Computed values

the gas-phase ligand exchange Pt(CH3)2(cod) + SiH2Cl2 → PtH(CH3)(cod) + SiHCl2CH3, cod: 1,5-cyclooctadiene; ωB97X-D3(BJ); Pt-C distance (reacting bond in the first reactant) 2.06 Å; Pt-C Mayer bond order (reacting bond in the first reactant) 0.93; Hirshfeld charge on the Pt in the first reactant 0.36 e; Si-H distance (reacting bond in the second reactant) 1.47 Å; Si-H Mayer bond order (reacting bond in the second reactant) 0.94; Hirshfeld charge on the Si in the second reactant 0.35 e
reactant complex of the gas-phase protolysis Pt(CH3)2(cod) + (CH3)2NNH2 → Pt(CH3N(CH3)NH)(CH3)(cod) + CH4, singlet; cod: 1,5-cyclooctadiene; ωB97X-D3(BJ); Pt-C distance (bond that the reaction breaks) 2.06 Å; Pt-C Mayer bond order (bond that the reaction breaks) 0.99; H-N distance (bond that the reaction breaks) 1.02 Å; H-N Mayer bond order (bond that the reaction breaks) 0.96; Pt-N distance (bond that the reaction forms) 3.54 Å; Pt-N Mayer bond order (bond that the reaction forms) 0.04
transition state of the gas-phase protolysis Pt(MeCp)(CH3)3 + (CH3)3CNH2 → Pt((CH3)3CNH)(MeCp)(CH3)2 + CH4, along the singlet reaction coordinate; ωB97X-D3(BJ); Pt-C distance (breaking bond) 2.37 Å; Pt-C Mayer bond order (breaking bond) 0.46; H-N distance (breaking bond) 1.39 Å; H-N Mayer bond order (breaking bond) 0.29; Pt-N distance (forming bond) 2.11 Å; Pt-N Mayer bond order (forming bond) 0.58
an intermediate of the gas-phase silylation Pt(CH3)2(cod) + SiH2Cl2 → Pt(SiHCl2)(CH3)(cod) + CH4, singlet, whose only reacting bonds are the old Pt-C and the new Pt-Si; cod: 1,5-cyclooctadiene; ωB97X-D3(BJ); Pt-C distance (bond that the reaction breaks) 2.08 Å; Pt-C Mayer bond order (bond that the reaction breaks) 0.91; H-Si distance (bond that the reaction breaks) 2.69 Å; H-Si Mayer bond order (bond that the reaction breaks) 0.06; Pt-Si distance (bond that the reaction forms) 2.27 Å; Pt-Si Mayer bond order (bond that the reaction forms) 0.88